First-principles data

Compound & Symmetry & Theory & Result \\
\hline
Ca3Mg4Ga4 & Immm & DFT (r2SCAN) & number of electrons in occupied 4s states per Ga atom 1.6; occupied Ga 4s band center relative to the Fermi level -6.02 eV; number of electrons in occupied 4p states per Ga atom 3.4; occupied Ga 4p band center relative to the Fermi level -1.60 eV \\
Rb$_{3}$La$_{2}$NdS$_{6}$ & C2/m & r2SCAN+rVV10 & number of electrons in occupied 4p states per Rb atom 6.0; Rb 4p-band center vs. VBM (occupied states) -9.78 eV; number of electrons in occupied 5d states per La atom 1.7; number of electrons in occupied 4f states per La atom 0.2; La 4f-band center vs. VBM (occupied states) -0.57 eV; number of electrons in occupied 5d states per Nd atom 1.8 \\
Ac$_{3}$Ga$_{5}$SiO$_{14}$ & P3 & DFT (r2SCAN) & number of electrons in occupied 5f states per Ac atom 0.4; Ac 5f-band center vs. VBM (occupied states) -2.15 eV; number of electrons in occupied 3p states per Si atom 0.9; Si 3p-band center vs. VBM (occupied states) -4.22 eV; number of electrons in occupied 2p states per O atom 4.9; O 2p-band center vs. VBM (occupied states) -2.01 eV \\
Ti4InAl & C2/m & DFT (r2SCAN) & number of electrons in occupied 3d states per Ti atom 2.9; occupied Ti 3d band center relative to the Fermi level -1.15 eV; number of electrons in occupied 5s states per In atom 1.1; occupied In 5s band center relative to the Fermi level -6.31 eV; number of electrons in occupied 5p states per In atom 2.6; occupied In 5p band center relative to the Fermi level -2.75 eV \\
C$_{9}$H$_{6}$F$_{3}$NOS & P2$_{1}$ & r2SCAN+rVV10 & number of electrons in occupied 2p states per N atom 3.5; N 2p-band center vs. VBM (occupied states) -3.94 eV; number of electrons in occupied 3p states per S atom 3.8; S 3p-band center vs. VBM (occupied states) -3.29 eV; number of electrons in occupied 2p states per F atom 5.2; F 2p-band center vs. VBM (occupied states) -6.07 eV \\
Ca2Ni2Zn & C2/c & DFT (r2SCAN) & number of electrons in occupied 3d states per Ni atom 9.1; occupied Ni 3d band center relative to the Fermi level -1.51 eV; number of electrons in occupied 3d states per Zn atom 10; occupied Zn 3d band center relative to the Fermi level -7.16 eV \\
RbPt$_{2}$Se$_{3}$ & R$\bar{3}$m & r2SCAN+rVV10 & number of electrons in occupied 4p states per Rb atom 6.0; Rb 4p-band center vs. VBM (occupied states) -10.99 eV; number of electrons in occupied 5d states per Pt atom 8.7; Pt 5d-band center vs. VBM (occupied states) -2.60 eV; number of electrons in occupied 4p states per Se atom 4.5; Se 4p-band center vs. VBM (occupied states) -3.07 eV \\
Ba$_{3}$InN & C2/m & r2SCAN+rVV10 & number of electrons in occupied 2p states per N atom 4.7; occupied N 2p band center relative to the Fermi level -1.75 eV \\
Fe$_{2}$IrAl & F$\bar{4}$3m & DFT (r2SCAN) & number of electrons in occupied 3d states per Fe atom 6.7; occupied Fe 3d band center relative to the Fermi level -2.64 eV; number of electrons in occupied 5d states per Ir atom 8.2; occupied Ir 5d band center relative to the Fermi level -3.49 eV; number of electrons in occupied 3p states per Al atom 2.5; occupied Al 3p band center relative to the Fermi level -4.12 eV \\
K3Zn2O4 & C2/c & DFT (r2SCAN) & number of electrons in occupied 3p states per K atom 5.9; occupied K 3p band center relative to the Fermi level -12.54 eV; number of electrons in occupied 3d states per Zn atom 9.9; occupied Zn 3d band center relative to the Fermi level -4.98 eV; number of electrons in occupied 2p states per O atom 5.3; occupied O 2p band center relative to the Fermi level -1.60 eV \\
C$_{23}$H$_{12}$OS$_{2}$ & C2 & r2SCAN+rVV10 & number of electrons in occupied 2p states per C atom 2.7; C 2p-band center vs. VBM (occupied states) -5.45 eV; number of electrons in occupied 1s states per H atom 0.7; H 1s-band center vs. VBM (occupied states) -6.82 eV; number of electrons in occupied 2p states per O atom 4.5; O 2p-band center vs. VBM (occupied states) -4.74 eV \\
YTiSn & P4/nmm & DFT (r2SCAN) & number of electrons in occupied 4d states per Y atom 2.1; occupied Y 4d band center relative to the Fermi level -1.69 eV; number of electrons in occupied 3d states per Ti atom 2.8; occupied Ti 3d band center relative to the Fermi level -1.21 eV; number of electrons in occupied 5s states per Sn atom 1.3; occupied Sn 5s band center relative to the Fermi level -7.70 eV \\
Sr2ScMoO6 & P21/c & r2SCAN+U & number of electrons in occupied 3d states per Sc atom 1.3; Sc 3d-band center vs. VBM (occupied states) -4.13 eV; number of electrons in occupied 4d states per Mo atom 3.5; Mo 4d-band center vs. VBM (occupied states) -5.08 eV; number of electrons in occupied 2p states per O atom 5.1; O 2p-band center vs. VBM (occupied states) -3.63 eV \\
Hf$_{2}$ZrNi$_{4}$Bi$_{2}$Sb$_{2}$ & I$\bar{4}$2m & DFT (r2SCAN) & number of electrons in occupied 5d states per Hf atom 3.2; Hf 5d-band center vs. VBM (occupied states) -2.62 eV; number of electrons in occupied 4d states per Zr atom 3.2; Zr 4d-band center vs. VBM (occupied states) -2.24 eV; number of electrons in occupied 3d states per Ni atom 8.9; Ni 3d-band center vs. VBM (occupied states) -2.10 eV \\
Cs$_{2}$NpV$_{3}$F$_{12}$ & C2/m & r2SCAN+U & number of electrons in occupied 3d states per V atom 3.2; occupied V 3d band center relative to the Fermi level -1.90 eV; number of electrons in occupied 2p states per F atom 5.6; occupied F 2p band center relative to the Fermi level -6.43 eV \\
Sn3W(PO4)6 & R3 & DFT (r2SCAN) & number of electrons in occupied 3p states per P atom 1.0; P 3p-band center vs. VBM (occupied states) -5.08 eV; number of electrons in occupied 2p states per O atom 5.0; O 2p-band center vs. VBM (occupied states) -2.81 eV \\
LiFe(HPO$_{3}$)$_{2}$ & I$\bar{4}$2d & r2SCAN+U & number of electrons in occupied 2p states per O atom 5.1; O 2p-band center vs. VBM (occupied states) -2.58 eV \\
C$_{14}$H$_{15}$BrN$_{2}$O & P$\bar{1}$ & r2SCAN+rVV10 & number of electrons in occupied 2p states per C atom 2.8; C 2p-band center vs. VBM (occupied states) -5.22 eV; number of electrons in occupied 1s states per H atom 0.7; H 1s-band center vs. VBM (occupied states) -5.72 eV; number of electrons in occupied 2p states per O atom 4.7; O 2p-band center vs. VBM (occupied states) -3.00 eV \\
La$_{3}$AgGeS$_{7}$ & P6$_{3}$ & DFT (r2SCAN) & number of electrons in occupied 4d states per Ag atom 9.8; Ag 4d-band center vs. VBM (occupied states) -3.61 eV; number of electrons in occupied 5d states per La atom 1.7; number of electrons in occupied 4f states per La atom 0.2; La 4f-band center vs. VBM (occupied states) -1.35 eV; number of electrons in occupied 4s states per Ge atom 1.2 \\
BaAu$_{3}$P & Cmcm & DFT (r2SCAN) & number of electrons in occupied 5p states per Ba atom 6.0; occupied Ba 5p band center relative to the Fermi level -13.35 eV; number of electrons in occupied 5d states per Au atom 9.7; occupied Au 5d band center relative to the Fermi level -4.36 eV; number of electrons in occupied 3p states per P atom 4.1; occupied P 3p band center relative to the Fermi level -3.62 eV \\
LaAg$_{6}$In$_{6}$ & Immm & DFT (r2SCAN) & number of electrons in occupied 5d states per La atom 2.4; occupied La 5d band center relative to the Fermi level -2.07 eV; number of electrons in occupied 4f states per La atom 0.1; occupied La 4f band center relative to the Fermi level -1.52 eV; number of electrons in occupied 4d states per Ag atom 9.8; occupied Ag 4d band center relative to the Fermi level -5.23 eV \\
Ta$_{2}$Ni$_{5}$ & Ibam & DFT (r2SCAN) & number of electrons in occupied 5d states per Ta atom 4.1; occupied Ta 5d band center relative to the Fermi level -3.06 eV; number of electrons in occupied 3d states per Ni atom 8.8; occupied Ni 3d band center relative to the Fermi level -2.36 eV \\
AlB2-type chromium diboride & P6/mmm & DFT (r2SCAN) & number of electrons in occupied 3d states per Cr atom 5.0; occupied Cr 3d band center relative to the Fermi level -3.00 eV; number of electrons in occupied 2p states per B atom 2.6; occupied B 2p band center relative to the Fermi level -6.06 eV \\
Bi$_{2}$SbS$_{4}$Br & C2/m & r2SCAN+rVV10 & number of electrons in occupied 6s states per Bi atom 2.0; Bi 6s-band center vs. VBM (occupied states) -10.71 eV; number of electrons in occupied 6p states per Bi atom 2.2; number of electrons in occupied 5s states per Sb atom 1.9; Sb 5s-band center vs. VBM (occupied states) -8.26 eV; number of electrons in occupied 5p states per Sb atom 2.3 \\